CsCl-type NpAs (#221); DFT (r2SCAN); CIELAB lightness L* 74; color coordinate a* -4; CIELAB b* 5; chroma (C*ab) 7
YMgPt₂P₂ (yttrium magnesium platinum phosphide) (#194); DFT (r2SCAN); CIELAB lightness L* 73; color coordinate a* 6; CIELAB b* 18; chroma (C*ab) 19